Computed values

bare Cu(111), surface Cu atom (bonded to H and 9 Cu, and to O of the adsorbate; 0.2 Å above the adsorbate-free surface's top heavy atom) beside the adsorbed product of the step OH* → O* + H* (earlier: OH is adsorbed alone), coverage 1.14 per nm²
functional: r2SCAN ΔSCF on r2SCAN+rVV10 geometries
remark: the product may have lower forms
Cu 2p3/2 core-level binding energy relative to EF (calibrated against one experimental peak): 932.46 eV
Cu 2p3/2 BE shift from the substrate signal: -0.34 eV
initial-state Cu 2p3/2 chemical shift referenced to the substrate signal: -0.08 eV
screening component of the substrate-referenced copper 2p3/2 binding-energy shift: -0.26 eV